According to r²SCAN+rVV10, a surface Cu atom (bonded to 7 Cu, and to C of the adsorbate; 0.1 Å above the adsorbate-free surface's top heavy atom) beside the adsorbed product of the step AlMe3 → AlMe2* + Me* on pristine copper (110) substrate (adsorbate coverage of 0.93 per nm²) (remark: the product may have lower forms) has a shortest bond length Cu-Cu of 2.41 Å, a longest bond length Cu-Cu of 2.54 Å and a bond length Cu-C (to the adsorbate) of 2.14 Å.